Computed values

The recoil ejection of MoO from the surface of 1L MoS2 with 0.7 O_S substitutions per nm² (Mo at z_top − 1.63 Å (z_top = highest atom), MoO kicked as one unit along the outward normal with its shared ligands, bonded to the surface via 5 Mo-S and 2 O-Mo, A = 1.40 nm², T = 0 K, 19.47 eV recoil, single trajectory) was studied in r2SCAN molecular dynamics, where its net restoring force F acting on the recoiling MoO at 9.29 fs equals 13.18 eV/Å, its net restoring force F acting on the recoiling MoO at 20.53 fs equals 10.94 eV/Å, its net restoring force F acting on the recoiling MoO at 34.41 fs equals 0.62 eV/Å, its net restoring force F acting on the recoiling MoO at 49.85 fs equals 0.35 eV/Å, its net restoring force F acting on the recoiling MoO at 65.53 fs equals 0.84 eV/Å and its net restoring force F acting on the recoiling MoO at 81.44 fs equals 1.72 eV/Å.